Simulation summary

- bulk Al<sub>0.75</sub>Y<sub>0.25</sub>N in the wurtzite structure, ordered alloy with zigzag chains of the rarer cation, stress-free: r²SCAN+rVV10 (remark: not checked against measurements) edge a of its 16-atom cell 6.498 Å, edge b of its 16-atom cell 6.688 Å, edge c of its 16-atom cell 5.120 Å